First-principles data

Experimentally, bulk In0.4Ga0.6Sb (alloy, F-43m) has a band gap of 0.4 eV (polycrystal, 300 K, electrical and optical). PBEsol gives the (100) surface plane of ordered In$_{0.4}$Ga$_{0.6}$Sb (Imm2) (thickness t = 6.7 Å) (remark: doubtful: the gap is so narrow that the bands may be crossed or inverted) a theoretical band gap of 0.11 eV.